Simulation summary

Crystal & Space group & Functional & Result \\
\hline
La2TcC2 & #62 & DFT-r2SCAN & ρ 6.88 g cm⁻³; E_hull (compound itself excluded from the hull) -13 meV/atom; cohesive energy 6.21 eV per atom; DOS at EF 0.38 per eV per atom \\
CoSn2Si2 & #59 & DFT-r2SCAN & ρ 6.39 g cm⁻³; E_hull (compound itself excluded from the hull) 122 meV/atom; cohesive energy 4.24 eV per atom; DOS at EF 0.41 per eV per atom \\
Cu2Mn3GaO8 & #96 & r²SCAN+rVV10 & ρ 5.74 g cm⁻³; E_hull (compound itself excluded from the hull) 20 meV/atom; cohesive energy 4.94 eV per atom \\
Mn6ZnGeN2 & Pmmn & DFT-r2SCAN & ρ 6.64 g cm⁻³; E_hull (compound itself excluded from the hull) 23 meV/atom; cohesive energy 3.79 eV per atom; DOS at EF 0.37 per eV per atom \\